Compound & Space group & Case & Functional & Result \\
\hline
MnGa4 & R-3m & Mg substituting for Mn, 1 in 6 & DFT (PBE) & density of states N(E) averaged over approximately E$_{F}$ ± 0.4 eV 0.423 states/eV per atom; spin polarization around the Fermi energy 9.49 %; total magnetization of the cell 1.72 μ_B; largest on-site spin moment 1.118 μ_B \\
ZrTe$_{2}$ & P$\bar{3}$m1 & neutral H interstitial, 27-atom cell & PBE+D3(BJ) & density of states N(E) averaged over approximately E$_{F}$ ± 0.4 eV 0.348 states/eV per atom \\
Hf$_{2}$Ta$_{3}$Nb$_{3}$C$_{8}$ & Cm & - & rev-vdW-DF2 & density of states N(E) averaged over approximately E$_{F}$ ± 0.4 eV 0.315 states/eV per atom \\
NbWSe$_{4}$ & P$\bar{6}$m2 & neutral antisite W on the Se sublattice (next to 3 Nb), 24-atom cell & optB88-vdW & density of states N(E) averaged over approximately E$_{F}$ ± 0.4 eV 0.222 states/eV per atom \\